crystal; space group; functional; heat of formation [eV per atom]; measured
Al₂CaO₈Si₂; P3̄c1, no. 165; r²SCAN; -3.25; Al2CaO8Si2 (anorthite, P-1): formation enthalpy -1009.3 kcal/mol (298 K)
InGaTe3Se2; Cm; r²SCAN; -0.41; -
CuCdBe2AlTe5; P1; r2SCAN+rVV10; -0.42; -
CuNi₂O₃; C2/m, no. 12; r2SCAN+U+rVV10; -1.08; -
TaOI2Br; C2/m; HSE06+D3; -1.27; -
Gd₃NiSb₃; Imm2, no. 44; r²SCAN; -1.16; -
Fe₃Ni₂Pt₆Sn₂; I4̄3m, no. 217; r²SCAN; -0.17; -
corundum-type Lu₂S₃; -; r2SCAN+rVV10; -2.32; -